Within r²SCAN-D4/SMD//B3LYP-D4, the aqueous cleavage of the Si-H bond of SiH(NH2)2-H (a cluster model of hydrogen-rich nitride or polysilazane) by HF2⁻ (3 further explicit waters, etchant at 1 mol/L, associative path) (remark: this method missed its lab check; probably overstates the barrier, as another protonated group would leave first) is found to have a Gibbs free energy barrier at 25 °C (largest rise from the reactants or any preceding minimum) of 83.1 kJ mol⁻¹ and a common logarithm of the transition-state theory (TST) rate per bond per second in 1 molar etchant at 25 °C of -1.8. F at a subsurface interstitial site of the Si-terminated C49-TiSi₂(021) surface (axes a < c < b, the most weakly bound atom of an adsorbed layer of 4.9 F atoms/nm² (4 per cell), with the others left on the surface, most stable site up to 2.37 Å deep) was studied in rev-vdW-DF2 (remark: this method missed its lab check on pure metals; the real surface would probably be partly covered by its own adatoms; metastable, as a structure with a displaced host atom lies over 1 eV lower), where its E_rel with respect to F_ads equals 3.78 eV. gaseous Y(NH2)(OiPr)2 (name: amidodiisopropoxoyttrium) was studied in B2GP-PLYP-D3(BJ)//ωB97X-D3(BJ) (remark: not checked against measurements), where its first vertical ionization energy equals 8.60 eV, its IE_ad equals 7.86 eV, its VEA equals 0.17 eV, its adiabatic electron affinity equals 0.40 eV and its vertical detachment energy (VDE) of the anion equals 0.60 eV. antipolar o-Hf₀.₅Zr₀.₅O₂ (Pbca) with 6.25% Ca cation substitution compensated by 3.12% vacancies on the O sublattice (clamped to the polar phase's (111) plane at 0% biaxial strain, in its own lowest orientation, one quasi-random Hf15Zr15Ca2O62 cell) was studied in r2SCAN (remark: not checked against measurements), where its relative energy (polar Pca2_1 film = 0) equals -14.2 meV per formula unit. Within ωB97M-V/SMD//B3LYP-D4, B–O scission by aqueous F⁻ in borosilicate glass modeled as the B(OH)₂–OSi(OH)₃ cluster (6 further explicit waters, etchant at 1 mol/L, associative path) (remark: this method missed its lab check) is found to have an electronic energy of the reactant complex relative to the isolated reactants of -73.5 kJ mol⁻¹, an electronic energy of the first transition state (B-F bond formation) relative to the separated reactants of -50.7 kJ mol⁻¹, a relative electronic energy of the adduct intermediate (separated reactants set to zero) of -86.6 kJ mol⁻¹, an electronic energy of the boron–oxygen bond cleavage transition state (TS2) referenced to the infinitely separated reactants of -22.2 kJ mol⁻¹ and an electronic energy of the exit-channel complex relative to the separated-reactant asymptote of -71.4 kJ mol⁻¹. A surface O atom (bonded to H and 3 Mg, and to Ga of the adsorbate; donating 2 H bonds to O; 0.3 Å above the adsorbate-free surface's top heavy atom) beside intact adsorbed GaMe3 on MgO(111) (hydroxylated, bridging OH: 13.1 nm⁻²) (coverage 1.09 per nm²) was studied in r²SCAN ΔSCF on r²SCAN+rVV10 geometries (remark: its lab check passed, but had no case like this), where its binding energy Eb of the oxygen 1s level with respect to the vacuum level of the surface without adsorbates (calibrated to one measured line) equals 534.47 eV, its ΔBE(O 1s) vs. the substrate peak equals 2.24 eV, its initial-state part of BE(O 1s) − BE(substrate O 1s) equals 2.04 eV and its core-hole screening contribution to the O 1s BE shift relative to the substrate signal equals 0.20 eV. Within rev-vdW-DF2, solid Al2(C6H14NO)2(tBu)4 (C6H14NO has SMILES CC(C)(C)NCC[O-]) (molecular crystal, space group P21/c, 2 formula units per primitive cell, hypothetical packing copied from the Ga analogue) is found to have a ⟨Al–O⟩ of 1.877 angstrom, a ⟨Al–C⟩ of 2.022 angstrom, a shortest intermolecular H···H distance of 2.14 angstrom, a shortest non-bonded C...H distance between molecules of 2.83 angstrom and a shortest intermolecular C···C distance of 3.55 angstrom. Within PBE0-D3(BJ)//ωB97X-D3(BJ), the gas-phase protolysis RuCl2(CO)3 + N2H4 → Ru(NH2NH)Cl(CO)3 + HCl (remark: the same calculation in ωB97M-V missed its lab check on activation energies) is found to have a H(TS) − ΣH(isolated starting reactants) at 298 K for step 1 of 2 on the singlet path of -35.5 kJ mol⁻¹. Within r²SCAN+rVV10, a Hf atom (in Cl5H5HfN3Si2; bonded to 3 N, and to 4 N of the surface) of the adsorbed product of the step Hf-N-H* + Si2Cl6 → Hf-N-Si(SiCl3)Cl2* + HCl (earlier: HfCl4 binds at N-H and loses Cl as HCl, then NH3 replaces the grafted group's Cl with NH2, releasing HCl (three times); SiCl3 = trichlorosilyl) on β-Si₃N₄ (0001) with surface densities of 6.0 nm⁻² for NH₂ and 6.0 nm⁻² for NH (coverage 0.67 per nm²) (remark: the product may have lower forms) is found to have a shortest Hf–N bond length of 2.10 angstrom, a largest bond length d(Hf–N) of 2.30 angstrom, a length of the shortest bond from hafnium to surface nitrogen of 2.13 angstrom, a longest Hf–N bond length to the surface of 2.55 angstrom and a vertical distance above the highest heavy atom of the adsorbate-free surface of 0.6 angstrom. the aqueous cleavage of the Ga-N bond of GaCl2(H2O)-NH2 (a cluster model of GaN) by H3PO4 (3 further explicit waters, etchant at 1 mol/L, a path on which the metal first binds the new group) was studied in PBE0-D3(BJ)/SMD//B3LYP-D4 (remark: this method missed its lab check; includes the metal's uptake of water; the metal may hold too few waters), where its ΔG(separated reactants → reactant complex) at 25 °C equals 13.4 kJ mol⁻¹, its intermediate free energy referenced to the free reactants (bond not yet broken, entering group other than water bonded to the metal, 25 °C) equals -3.1 kJ mol⁻¹ and its ΔG_TS2 relative to the free reactants (Ga-N breaking, T = 25 °C) equals 35.9 kJ mol⁻¹. Within r2SCAN, a pair of substitutional titanium (replacing cobalt) and interstitial oxygen atoms in Co (cobalt) in No. 225 (108-site supercell) is found to have a d(Ti–O) in the lowest-energy structure found of 1.89 angstrom. the surface step CH₂CH(O)CCH* + O* → CHCCH(CH)O* + OH* on the (100) face of rhodium was studied in r²SCAN+rVV10//rev-vdW-DF2 (remark: not checked against measurements), where its reaction energy with each species adsorbed separately equals -0.05 eV. Within LAK on r²SCAN geometries, an O atom (bonded to 2 Ga and 1 Zn; 3.56 Å from the defect) at an O vacancy (charge 0; the missing O was bonded to 2 In, 1 Ga and 1 Zn; nearest metals In at 1.7 Å, In at 1.9 Å, Zn at 2.6 Å, Ga at 3.2 Å and Ga at 3.3 Å) in a-In–Ga–Zn–O with cation ratio In:Ga:Zn = 5:1:3 (remark: such values missed their lab check; a learned potential made the glass) is found to have a C_Q(¹⁷O) of -4.30 MHz. Within rev-vdW-DF2, SiFI bound to the Si-terminated (210) face of HfSi (unit cell with b < c < a) is found to have a d_min(Si_ads-Si_surf) of 2.44 angstrom, a minimum adsorbate–surface Si–Hf distance of 2.57 angstrom, a minimum adsorbate–surface I–Hf distance of 2.96 angstrom, a r(F–Si) within the adsorbate of 1.63 angstrom and a r(Si–I) within the adsorbate of 2.68 angstrom. Within r2SCAN, an O atom (bonded to 1 In, 2 Ga and 1 Zn; 2.41 Å from the defect) at an O vacancy holding two H (charge 0; as two H on metals; the missing O was bonded to 1 In and 2 Ga; nearest metals Ga at 1.8 Å, In at 2.2 Å, Ga at 2.4 Å, Ga at 3.4 Å and Ga at 3.8 Å) in amorphous In-Ga-Zn oxide (In:Ga:Zn = 2:3:1) (remark: such values missed their lab check; a learned potential made the glass) is found to have a C_Q(¹⁷O) of -1.88 MHz and a η (EFG) of 0.62. Within r²SCAN+rVV10, Ir(111)-(2×2)-O (0.25 ML O in fcc hollows) with 23.6 F per nm² adsorbed (1.02 nm² cell) (remark: a rebuilt layer, which a real surface needn't reach) is found to have a Bader charge state (average net charge) of newly added F attached to 1 Ir of -0.49 e and a mean F-Ir bond length for added F bonded to 1 Ir of 1.859 angstrom. the aqueous cleavage of the Ge-O bond of GeH(SiH3)2-OH (a cluster model of SiGe) by HF2⁻ (3 further explicit waters, etchant at 1 mol/L, associative path) was studied in PBE0-D3(BJ)/SMD//B3LYP-D4 (remark: this method missed its lab check), where its ΔG(separated reactants → reactant complex) at 25 °C equals 19.8 kJ mol⁻¹, its free-energy difference at 25 °C (first intermediate, an adduct, minus separated reactants) equals 38.9 kJ mol⁻¹, its free energy at 25 °C of the second activated complex (2 hydrogen transfers) relative to the sum of the individual reactant free energies equals 47.5 kJ mol⁻¹, its ΔG(IM2) relative to isolated reactants (adduct, T = 25 °C) equals 27.1 kJ mol⁻¹ and its free energy of the product complex with respect to the isolated reactants at 25 °C equals 18.8 kJ mol⁻¹. an adatom of vanadium on free-standing monolayer 2H-MoS2 was studied in HSE06 (remark: such sites, shapes and spins missed their lab check), where its net spin magnetic moment (q = +2) equals 3 μ_B, its distance from V to the nearest S atom, charge state q = +2 equals 2.41 angstrom, its height of vanadium above the surface atomic plane of the 2D layer (charge state +2) equals 1.55 angstrom, its QB(V) at q = +2 equals 1.36 e, its net spin magnetic moment (q = +1) equals 4 μ_B and its distance from V to the nearest S atom, charge state q = +1 equals 2.39 angstrom. Within LAK on r²SCAN geometries, a Zn atom (bonded to 4 O at 1.96 to 2.01 Å) in non-crystalline In-Zn oxide of metal composition In:Zn = 1:3 (defect-free, quenched sample 5) (remark: such values missed their lab check; a learned potential made the glass) is found to have a ⁶⁷Zn quadrupole coupling C_Q (eQV_zz/h) of 20.3 MHz. Within rev-vdW-DF2, the reaction Ru(CH3)Cp(CO)2* + H* → Ru(CH3)(CO)2* + CpH* on Ru(0001) precovered with 10.1 H per nm² (1.59 nm² cell) (remark: this method missed its lab check on clean surfaces' barriers; the layer rearranges into a higher form than its reference, and a lower one may exist; the search may have missed a lower arrangement of the layer; the path may rise further; only an estimate, as no saddle converged) is found to have an activation energy relative to the separately adsorbed reactants of 2.80 eV. Within r²SCAN with semicore states, an O atom (bonded to 4 In at 2.12 to 2.27 Å) in amorphous In-Ga oxide (In:Ga = 2:1) (defect-free, quenched sample 8) (remark: such values missed their lab check; a learned potential made the glass) is found to have a C_Q(¹⁷O) of 3.73 MHz. the reaction MoO2Br2* + SiH3* → MoO2Br* + SiH3Br* on Si-terminated Mo5Si3(110) was studied in RPBE//rev-vdW-DF2 (remark: a much lower path may exist; further bonds break past the saddle), where its activation energy relative to the separately adsorbed reactants equals 1.74 eV. Within LAK on r²SCAN geometries, a Zn atom (bonded to 5 O; 3.90 Å from the defect) at an O vacancy (charge 0; the missing O was bonded to 2 Ga and 1 Zn; nearest metals Ga at 1.5 Å, Ga at 1.5 Å, Zn at 2.1 Å, Zn at 3.0 Å and Zn at 3.4 Å) in amorphous Ga-Zn oxide (Ga:Zn = 1:5) (remark: such values missed their lab check; a learned potential made the glass; the sign means little, as η is near 1) is found to have a ⁶⁷Zn quadrupole coupling C_Q (eQV_zz/h) of -18.3 MHz. Within HISS, interstitial O near the interface of SiO2 on the polar faces of GaN (0.2 Å into the GaN from interface 1, the Ga face, (0001), of GaN against SiO2, bonded to 2 Ga + 1 N at charge +2, bonded to 3 Ga at charge -2) (remark: one site in one model; one charge is only metastable; the same calculation in HSE06 missed its lab check) is found to have a (+2/+1) charge transition level above the VBM of GaN of -0.17 eV.